Simulation summary

amorphous Al2O3 on amorphous InGaZnO4, Zn atom (bonded to 3 O at 1.90 to 1.92 Å; 2.7 Å from the defect's centre; 1.7 Å into the amorphous InGaZnO4 from the interface) at an O vacancy with added S (charge +6; 2.3 Å into the amorphous InGaZnO4 from the interface) in a stack
functional: r2SCAN ΔSCF on HSE06 geometries
remark: atoms' shifts narrowly missed their lab check; one small model of the interface; includes a wider rearrangement of the stack; an unsure alignment; atoms move off their sites; the passivant doesn't stay bonded at the defect
core-level Zn 2p binding-energy shift (relative to the mean line inside the amorphous InGaZnO4 without the defect): 1.60 eV

amorphous 2:3:1 indium-gallium-zinc oxide, Zn atom (neighbours O at 1.85, 1.89, 2.07 and 2.13 Å; nearest metal Zn at 2.75 Å), defect-free, melt-quenched sample 8
functional: LAK ΔSCF on r2SCAN geometries
remark: not checked against measurements; a learned potential made the glass
core-level Zn 2p binding-energy shift (relative to its element's mean in the defect-free film): 0.25 eV

a-InZnO (In:Zn = 1:2), nearest metal to an H on metal at interstitial H (charge -1)
functional: HSE06 ΔSCF on r2SCAN geometries
remark: not checked against measurements; a learned potential made the glass; without the cell's charged background, about 0.2 eV higher per unit of positive charge; some sites may ionize in a larger cell; some sites aren't minima in HSE06; some sites include a lasting rearrangement of the glass; most sites probably have a lower form
core-level Zn 2p binding-energy shift (relative to its element's mean in the defect-free film, mean over 24 sites where that is Zn): 0.01 eV
core-level Zn 2p binding-energy shift (relative to its element's mean in the defect-free film, lowest of 24 sites where that is Zn): -0.44 eV
core-level Zn 2p binding-energy shift (relative to its element's mean in the defect-free film, highest of 24 sites where that is Zn): 0.43 eV
core-level Zn 2p binding-energy shift (relative to its element's mean in the defect-free film, mean over the 15 sites where it's bonded to 3 O and 1 H): 0.07 eV
core-level Zn 2p binding-energy shift (relative to its element's mean in the defect-free film, mean over the 9 sites where it's bonded to 4 O and 1 H): -0.08 eV

a-InZnO (In:Zn = 1:3), Zn atom (neighbours O at 1.94, 2.00 and 2.04 Å; H at 1.58 Å; nearest metal Zn at 2.95 Å; 1.58 Å from the defect) at interstitial H (charge -1; as H on metal; nearest metals Zn at 1.6 Å, In at 1.9 Å, Zn at 2.4 Å, Zn at 3.1 Å and Zn at 3.4 Å)
functional: r2SCAN ΔSCF
remark: not checked against measurements; a learned potential made the glass; usually not the lowest form at this charge; without the cell's charged background, about 0.2 eV higher per unit of positive charge
core-level Zn 2p binding-energy shift (relative to its element's mean in the defect-free film): 0.11 eV

a-GaZnO (Ga:Zn = 1:5), metal with a share of the trapped electrons at an O vacancy holding one H (charge -1; with two electrons trapped on metals)
functional: r2SCAN ΔSCF
remark: not checked against measurements; a learned potential made the glass; without the cell's charged background, about 0.2 eV higher per unit of positive charge; some sites may ionize in a larger cell; some sites aren't minima in HSE06; most sites are probably less stable than at charge +1
core-level Zn 2p binding-energy shift (relative to its element's mean in the defect-free film, mean over 31 sites where that is Zn): -0.05 eV
core-level Zn 2p binding-energy shift (relative to its element's mean in the defect-free film, lowest of 31 sites where that is Zn): -0.61 eV
core-level Zn 2p binding-energy shift (relative to its element's mean in the defect-free film, highest of 31 sites where that is Zn): 0.61 eV
core-level Zn 2p binding-energy shift (relative to its element's mean in the defect-free film, mean over the 3 sites where it's bonded to 2 O): 0.10 eV
core-level Zn 2p binding-energy shift (relative to its element's mean in the defect-free film, mean over the 6 sites where it's bonded to 2 O and 1 H): 0.20 eV
core-level Zn 2p binding-energy shift (relative to its element's mean in the defect-free film, mean over the 19 sites where it's bonded to 3 O): -0.16 eV

amorphous In-Ga-Zn oxide (In:Ga:Zn = 2:1:2), Zn atom (neighbours O at 1.96, 1.98, 2.09, 2.13 and 2.17 Å; nearest metal In at 2.85 Å), defect-free, quenched sample 7
functional: HSE06 ΔSCF on r2SCAN geometries
remark: not checked against measurements; a learned potential made the glass
core-level Zn 2p binding-energy shift (relative to its element's mean in the defect-free film): -0.36 eV